With PBEsol, we obtain for the (110) surface of WMoSi4 (C2/m) (8.9 Å film) a density of states within about 0.2 eV of the Fermi energy of 0.467 states/eV per atom. Calculations on the (010) surface of Ga3NPAs (Cm) (3.7 Å film) with vdW-DF-cx (remark: doubtful: it includes the strain energy of another functional's geometry) yield a surface energy of 0.70 J m⁻².